formula & symmetry & system & theory & remark & result \\
\hline
Ag5Cu3 & I4mm & (100) surface, 7.9 Å film & r²SCAN & doubtful & density of states within about 0.2 eV of the Fermi level 0.353 states/eV per atom \\
TaMoS$_{3}$Se & No. 26 & two-dimensional (2D) nanosheet, 2 layers & r²SCAN & - & density of states within about 0.2 eV of the Fermi level 0.382 states/eV per atom \\
(100)-oriented Sc$_{5}$Fe surface & No. 12 & 15.3 Å film & HSE06 & - & density of states within about 0.2 eV of the Fermi level 0.727 states/eV per atom \\
(10$\bar{1}$1)-oriented Pt$_{2}$NiIn$_{4}$ surface & No. 166 & 10.9 Å film & r²SCAN & - & density of states within about 0.2 eV of the Fermi level 0.491 states/eV per atom \\
(110)-oriented ScZrNi$_{2}$ surface & No. 225 & 8.9 Å film & PBEsol & - & density of states within about 0.2 eV of the Fermi level 0.909 states/eV per atom \\
MgScGa & P63/mmc & (10-10) surface, 4.1 Å film & HSE06 & - & density of states within about 0.2 eV of the Fermi level 0.797 states/eV per atom \\
nickel disulfide (NiS$_{2}$) & - & (100)-oriented slab, about 9 Å thick & PBEsol & - & density of states within about 0.2 eV of the Fermi level 0.719 states/eV per atom \\
LaFeSi2 & Cmcm & - & rVV10 & - & density of states within about 0.2 eV of the Fermi level 0.564 states/eV per atom \\
CaPdMnGe$_{2}$ & No. 119 & - & LDA & - & density of states within about 0.2 eV of the Fermi level 0.668 states/eV per atom; spin polarisation near the Fermi level 1.87 %; largest spin moment on one atom 2.910 μB \\
W₂ReS₄Se₂ & No. 8 & two-dimensional structure, 1 layer & r2SCAN+D3(BJ) & - & density of states within about 0.2 eV of the Fermi level 0.510 states/eV per atom \\
AuGa & - & (10$\bar{1}$0)-oriented slab, about 10 Å thick, with Pb for the outermost Ga & BEEF-vdW & doubtful & density of states within about 0.2 eV of the Fermi level 0.387 states/eV per atom \\
Pt3Cu4 & C2/m & - & PBEsol & - & density of states within about 0.2 eV of the Fermi level 0.581 states/eV per atom; shear modulus (Hill average) 68.64 GPa; Young's modulus (Hill average) 186.1 GPa; Poisson's ratio (Hill average) 0.356; longitudinal speed of sound in a polycrystal 4.478 km/s; transverse speed of sound in a polycrystal 2.120 km/s \\
La4Ir2Rh & C2/m & (001) surface, 12.6 Å film & vdW-DF2 & - & density of states within about 0.2 eV of the Fermi level 0.616 states/eV per atom \\
VMo & - & (001) film, about 12 Å thick ({100} on the underlying cubic axes), with W for the outermost Mo & r²SCAN & - & density of states within about 0.2 eV of the Fermi level 1.190 states/eV per atom \\
corundum-type V2O3 & R-3c & (11-20) surface, 7.2 Å film & r2SCAN+D3(BJ)-ATM & doubtful: the result may owe much to the strain of another method's geometry & density of states within about 0.2 eV of the Fermi level 0.413 states/eV per atom; largest spin moment on one atom 1.793 μB \\
(11$\bar{2}$0)-oriented Ba$_{4}$PdCuZn$_{2}$ surface & No. 187 & 11.2 Å film & r²SCAN & - & density of states within about 0.2 eV of the Fermi level 0.846 states/eV per atom \\
(110)-oriented ZrMoN surface & No. 129 & 9.0 Å film & PBEsol & - & density of states within about 0.2 eV of the Fermi level 0.446 states/eV per atom \\
Y$_{6}$C$_{2}$NTe$_{3}$ & - & (010)-oriented slab, about 11 Å thick ({11-20} on the underlying hexagonal axes), with Se for the outermost Te & HSE06 & - & density of states within about 0.2 eV of the Fermi level 0.369 states/eV per atom \\
Zr$_{8}$Au & No. 139 & - & LDA & - & density of states within about 0.2 eV of the Fermi level 1.353 states/eV per atom \\
MnNi3 & I4/mmm & (100) surface, 5.2 Å film & PBEsol & not the ground state & density of states within about 0.2 eV of the Fermi level 1.357 states/eV per atom; spin polarisation near the Fermi level -32.62 %; largest spin moment on one atom 3.563 μB \\
Sc4Au3Sn & R-3m & (10-10) surface, 4.2 Å film & r²SCAN & - & density of states within about 0.2 eV of the Fermi level 1.017 states/eV per atom \\
(001)-oriented Ba$_{2}$IrO$_{3}$ surface & No. 71 & 13.3 Å film & HSE06 & - & density of states within about 0.2 eV of the Fermi level 0.234 states/eV per atom \\
(001)-oriented Hf$_{3}$TiIn surface & No. 63 & 6.5 Å film & HSE06 & - & density of states within about 0.2 eV of the Fermi level 0.797 states/eV per atom \\
(100)-oriented Ti$_{3}$PdAl$_{2}$ surface & No. 65 & 9.5 Å film & PBEsol & - & density of states within about 0.2 eV of the Fermi level 1.271 states/eV per atom \\